* La12OCl34 in P-1: an estimate of Ce³⁺'s light (r2SCAN+U ΔSCF and a learned potential's force constants, scaled to measurement) est. Ce(III) 5d-to-4f transition energy in emission 3.16 eV
* RbHfAsS in Pmmn: r²SCAN volume per atom 30.6 Å3/atom
* SiNF in P-3m1: vdW-DF-cx enthalpy of formation -1.92 eV per atom
* TaNb2N3 in P-62m: r²SCAN density ρ 9.88 g cm⁻³, energy relative to the most stable decomposition products 8 meV atom⁻¹, cohesive energy of the solid 7.21 eV per atom, total DOS at the Fermi energy 0.09 per eV per atom
* Na3ScBr6 in P21/c: derived from HSE06, and from the study of self-trapping (r2SCAN+rVV10, with the carrier's self-interaction removed), with any spin-orbit correction calculated band gap (including any spin-orbit correction) minus the self-trapped hole level depth 2.42 eV
* c-Si: r2SCAN+rVV10 bulk modulus K 99 GPa; vs measured: bulk modulus 97.9 GPa (298 K, adiabatic, Voigt-Reuss-Hill average)
* Ge2Ir3O10 in Cmmm, (100) surface, slab: large: BEEF-vdW, on RPBE's structures O adsorption energy (BEEF-vdW) 3.56 eV, E_ads of OOH (BEEF-vdW) 3.65 eV, BEEF-vdW adsorption energy difference E_ads(O) − E_ads(OOH) -0.09 eV
* Cu6MgO8 in Fm-3m: r²SCAN density ρ 4.86 g cm⁻³, energy relative to the most stable decomposition products 16 meV atom⁻¹, cohesive energy of the solid 4.19 eV per atom, total DOS at the Fermi energy 0.17 per eV per atom